First-principles data

| crystal | space group | system | theory | remark | result |
|---|---|---|---|---|---|
| interfacial O-vacancy–NH complex at the orthorhombic HfO₂(100)/amorphous SiO₂ interface | - | d = 0.3 Å from interface 1, in the o-HfO₂ region | r²SCAN | one site in one model; a nearby site is lower; a lower state of another sort isn't counted; includes a wider rearrangement of the stack; its depth differs with its charge; not checked against measurements | NH binding energy (positive = bound) vs. the free radical, charge state +2 before and after 1.90 eV |
| fluorinated w-ZnO(101̄0), 11.9 F nm⁻² | - | surface O atom (bonded to 2 Zn, and to Ta of the adsorbate; 1.4 Å below the adsorbate-free surface's top heavy atom) beside reacted TaCl5 (split into Cl4Ta (on F, O and Zn) and Cl (on Zn)), surface coverage 0.75 nm⁻² | r²SCAN on r²SCAN+rVV10 geometries | the surface is metastable, as it has a lower form; other products may be lower | ground-state Bader charge of O -1.15 e; Bader charge on O in the core-hole state, including the charge of the hole -0.74 e |
| hafnium zirconate | Pc, No. 7 | Sr_Hf–Ti_Hf complex, polar orthorhombic phase, Hf and Zr in alternate (001) planes, charge -1, spin 1/2, about C1 symmetry, nucleus: Sr with 8 O at 2.33 to 3.02 Å, part of the defect, 2.33 Å from the atom with the most spin | HSE06 | this charge is never the stable one; the sign means little, as η is near 1 | ⁸⁷Sr quadrupole coupling e²Qq/h -34.4 MHz; asymmetry parameter η 0.97 |
| m-ZrO₂ (111) slab in vacuum (P21/c, 6 cation layers) | - | bare, defects per 49 Å²: 2 Y on Zr and 1 V_O, dopant position: cation layer 2 (surface = 1) | one-shot HSE06 on r²SCAN+rVV10 orbitals and geometries | the same calculation in r2SCAN+rVV10 missed its lab check | segregation energy of Y dopants from mid-film sites (negative if energetically favourable) -0.573 eV per Y |
| 4H-SiC | P63mc | S on Si's site, 4H polytype, charge -1, Cs symmetry | HSE06 at r²SCAN's lattice | - | S–C separation averaged over 3 neighbours of the defect's sulfur atom (96-site supercell, single-k-point sampling) 1.900 angstrom |
| clean (100) surface of silicon with buckled dimers in a p(2×2) arrangement | - | one impact of a neutral 25 eV Ar atom, incident at 75° from the normal, on a line that passes 0.90 Å from Si at the top and 1.96 Å from Si 0.7 Å below the top, slab at 0 K, at the moment of the greatest force on the projectile | r²SCAN | not checked against measurements; one trajectory, not a mean | potential energy U, with U = 0 for the slab at rest and the projectile infinitely far away 4.55 eV |
| near-interface In vacancy at Al₂O₃ on cation-terminated In₀.₅Ga₀.₅As(001) | - | 9.3 Å into the In0.5Ga0.5As from interface 2, the lower cation-terminated (001) face of In0.5Ga0.5As against Al2O3, at a site bonded to 4 As | r²SCAN | one site in one model; the defect moves or rebonds away from this site; not converged with the cell's size; the same calculation in HSE06 missed its lab check | U_eff = E(q+1) + E(q−1) − 2E(q) at q = +1 0.81 eV; U_eff = E(q+1) + E(q−1) − 2E(q) at q = 0 -0.50 eV; U_eff = E(q+1) + E(q−1) − 2E(q) at q = -1 0.27 eV |
| rutile SnO2 | P42/mnm | Ta on Sn's site next to a vacancy of Sn, charge -2, spin 1/2, about C1 symmetry, nucleus: Sn with 6 O at 2.05 to 2.08 Å, 3.98 Å from the atom with the most spin | PBEsol on HSE06 geometries | - | net spin within the atom's Voronoi cell -0.001 electrons |